- a-Ta2O5 (4.7 OH/nm²), reaction O-H* + Ru(C6H6)(chd) → O-Ru(C6H6)(chd·H)* (Ru(C6H6)(chd) = (benzene)(1,3-cyclohexadiene)ruthenium), A = 1.27 nm² per cell: optB88-vdW//r2SCAN+rVV10 (remark: not checked against measurements; one patch of a glass that a learned potential made; the path runs on past a lower product; the slab has a lower form) energy of the adsorbed products relative to the separated reactants -0.99 eV
- bond scission in CH3CHCH* yielding CH2CHCH* + H* on hexagonal MoSi2(10-11) terminated by Si atoms: rev-vdW-DF2 (remark: not checked against measurements) ΔE_rxn (species adsorbed separately) 0.02 eV
- decomposition of surface-bound N2O to surface-bound NO and nitrogen adatom on Rh(111): optB88-vdW//rev-vdW-DF2 (remark: not checked against measurements) ΔE_rxn (species adsorbed separately) -1.86 eV
- dehydrated surface of amorphous SiO2 bearing strained, exposed Si centers and 1.4 free OH groups per square nanometer, reaction MoOCl4 → MoOCl2* + Cl* + Cl* (in which further bonds part too, opening one of the surface's Si-O bonds), A = 1.45 nm² per cell: optB88-vdW//r2SCAN+rVV10 (remark: not checked against measurements; one patch of a glass that a learned potential made; other bonds change too; the slab has a lower form) energy of the adsorbed products relative to the separated reactants -3.58 eV
- the reaction Rh(CH3)(CO)2* + H* → Rh(CO)2* + CH4* on Al/Rh-terminated RhAl(110): rev-vdW-DF2 (remark: this method puts whole depositions too far uphill) ΔE_rxn (species adsorbed separately) -0.54 eV
- amorphous Al2O3 with 7.2 OH per nm², reaction Si2H6 → SiH2(SiH3)* + H*, 1.11 nm² cell: HSE06-D3(BJ)//r2SCAN+rVV10 (remark: not checked against measurements; a product has no bond to the surface, and might desorb; one patch of a glass that a learned potential made; the slab has a lower form) energy of the adsorbed products relative to the separated reactants -0.30 eV
- Mo(CO)2(NO)* dissociation into Mo(CO)2* and NO* on Mo(111): r2SCAN+rVV10//rev-vdW-DF2 (remark: this method puts whole depositions too far uphill) ΔE_rxn (species adsorbed separately) 0.11 eV
- the reaction cyclo[CCCHCHCH]* → CHCHCHCC* on Si-terminated CoSi2(111): optB88-vdW//rev-vdW-DF2 (remark: not checked against measurements) ΔE_rxn (species adsorbed separately) 0.65 eV
- the reaction IrF2* → IrF* + F* on Al/Ir-terminated IrAl(110): optB88-vdW//rev-vdW-DF2 (remark: this method puts whole depositions too far uphill) ΔE_rxn (species adsorbed separately) -0.50 eV
- dissociation of adsorbed RuO3(OH) into adsorbed RuO4 and adsorbed H on the Ru/Si-terminated (110) surface of CsCl-type RuSi: RPBE//rev-vdW-DF2 (remark: this method puts whole depositions too far uphill) ΔE_rxn (species adsorbed separately) 0.57 eV
- reaction Ti(N(CH3)2)(NH3)(Cp)* → Ti(N(CH3)2)(NH2)(Cp)* + H* on N/Ti-terminated TiN(100): r2SCAN+rVV10//rev-vdW-DF2 (remark: this method puts whole depositions too far uphill) ΔE_rxn (species adsorbed separately) -0.90 eV
- dissociation of adsorbed CH2N into adsorbed HCN and an adsorbed H atom on Si-terminated IrSi(011) (axes b < a < c): r2SCAN+rVV10//rev-vdW-DF2 (remark: not checked against measurements) ΔE_rxn (species adsorbed separately) -0.18 eV
- decomposition of adsorbed SiH3CH2CHCH2 to adsorbed CH2CHCH2 and adsorbed SiH3 on Co/Si-terminated CoSi(100): optB88-vdW//rev-vdW-DF2 (remark: not checked against measurements) ΔE_rxn (species adsorbed separately) -0.12 eV
- the reaction (CH3)3CNH2* → (CH3)3CNH* + H* on W(110): RPBE//rev-vdW-DF2 (remark: not checked against measurements) ΔE_rxn (species adsorbed separately) -0.61 eV
- native oxide of Co metal (wurtzite CoO(0001) model, 5.7 bridging OH groups per nm²), reaction Mo(CO)6 → Mo(CO)5* + CO, A = 1.40 nm² per cell: HSE06-D3(BJ)//r2SCAN+rVV10 (remark: not checked against measurements) energy of the adsorbed products relative to the separated reactants 0.44 eV, reaction energy between isolated reactants and isolated products 0.13 eV, reaction energy for desorption of the gaseous product -0.31 eV
- H-covered Ge(111), reaction H(g) + H* → H2(g) (abstraction by a radical) at a surface Ge atom, 1.25 nm² cell: r2SCAN+rVV10 (remark: not checked against measurements) energy of the separated products relative to the separated reactants -1.50 eV, reaction energy from separated reactants to adsorbed products, before desorption -1.52 eV, energy cost of desorbing the gaseous product from the surface 0.02 eV
- reaction Ta(N(CH3)2)5* → Ta(CH3NCH2)(N(CH3)2)4* + H* on N-terminated ε-TaN(10-11): rev-vdW-DF2 (remark: this method puts whole depositions too far uphill) ΔE_rxn (species adsorbed separately) -1.32 eV
- reaction Al(C2H5)3Cl* + Ti(N(CH3)2)2Cl* → Ti(N(CH3)2)2(C2H5)Cl* + Al(C2H5)2Cl* on Al-terminated γ-TiAl(110): r2SCAN+rVV10//rev-vdW-DF2 (remark: this method puts whole depositions too far uphill; the slab's lower magnetic state isn't used) ΔE_rxn (species adsorbed separately) -0.59 eV
- reaction Ni(tmeda)Cl2* → Ni(CH3N(CH2)CH2CH2N(CH3)CH3)Cl2* + H* on Ni/Si-terminated NiSi(111), tmeda: tetramethylethylenediamine: r2SCAN+rVV10//rev-vdW-DF2 (remark: this method puts whole depositions too far uphill; may be bound too weakly, as this method favours another spin) ΔE_rxn (species adsorbed separately) -1.56 eV
- (0001) surface of β-Si3N4 with 6.0 NH2 nm⁻² and 6.0 NH nm⁻², etch step (*N)2SiF2 + H(g) → (*N)SiHF2 + *N• (H• breaking the Si-N back bond, from the Si side; once the site has reacted with 1 HF; the site also has a dative bond to *NH2), surface area of 1.50 nm² per cell: RPBE//r2SCAN+rVV10 (remark: not checked against measurements; other bonds change too) reaction energy from the separated reactants to the product, at the best site found -0.18 eV
- the reaction Me-amd* + NH3* → HMe-amd* + NH2* on Ru(10-11), HMe-amd: N,N'-dimethylacetamidine, Me-amd: N,N'-dimethylacetamidinate: r2SCAN+rVV10//rev-vdW-DF2 (remark: not checked against measurements) ΔE_rxn (species adsorbed separately) 0.00 eV
- Ti–Cl bond cleavage (TiCl* → Ti* + Cl*) on Si-terminated C49-TiSi2(021) in the a < c < b axis setting: optB88-vdW//rev-vdW-DF2 (remark: this method puts whole depositions too far uphill) ΔE_rxn (species adsorbed separately) 0.74 eV
- SiBrCl3* → SiBrCl2* + Cl* on the Si-terminated Mo5Si3(110) surface: r2SCAN+rVV10//rev-vdW-DF2 (remark: not checked against measurements) ΔE_rxn (species adsorbed separately) -1.58 eV
- CH2C(CH)O* dissociation into CH2CO* and CH* on Ni(111): rev-vdW-DF2 (remark: not checked against measurements) ΔE_rxn (species adsorbed separately) -0.19 eV
- H abstraction from HCOOH* by Me-amd* yielding HCOO* and HMe-amd* on the (111) surface of copper, HMe-amd: N,N'-dimethylacetamidine, Me-amd: N,N'-dimethylacetamidinate: rev-vdW-DF2 (remark: not checked against measurements) ΔE_rxn (species adsorbed separately) -0.39 eV
- CHCHCH* → C2H2* + CH* on Si-terminated NiSi2(111): RPBE//rev-vdW-DF2 (remark: not checked against measurements) ΔE_rxn (species adsorbed separately) 1.21 eV
- AlCl2F* → AlCl2* + F* on the Al-terminated Al3Ta(110) surface: optB88-vdW//rev-vdW-DF2 (remark: this method puts whole depositions too far uphill) ΔE_rxn (species adsorbed separately) 0.75 eV
- HfCl2* dissociation to HfCl* + Cl* on the HfN(100) surface exposing both Hf and N: RPBE//rev-vdW-DF2 (remark: this method puts whole depositions too far uphill; the program warned about an electronic state) ΔE_rxn (species adsorbed separately) 0.75 eV
- decomposition of surface-bound IrCl(CO) to surface-bound Ir(CO) and chlorine adatom on Ir(111): RPBE//rev-vdW-DF2 (remark: this method puts whole depositions too far uphill) ΔE_rxn (species adsorbed separately) 0.41 eV
- surface reaction CH3NH2* → CH2NH2* + H* on the Si-terminated MnP-type RhSi(011) surface (axes b < a < c): optB88-vdW//rev-vdW-DF2 (remark: not checked against measurements) ΔE_rxn (species adsorbed separately) 0.53 eV
- Si(100)-(2×1), with one H on each dimer atom, reaction Si-H* + MoO2Cl2 → Si-MoO2Cl* + HCl (with one of its O inserted into a bond of the surface), 1.18 nm² cell: rev-vdW-DF2//r2SCAN+rVV10 (remark: not checked against measurements; other bonds change too) energy of the adsorbed products relative to the separated reactants 0.45 eV
- a-C:H (36 at.% H, C96H54), reaction C=C + HF → C(F)-CH of one molecule with one C=C bond, minimum over the sampled bonds of this type: r2SCAN on r2SCAN+rVV10 geometries (remark: the same calculation in r2SCAN+rVV10 missed its lab check on reaction energies; the glass is a bond-switching model) energy of the product minus that of the free molecule plus the empty glass -1.18 eV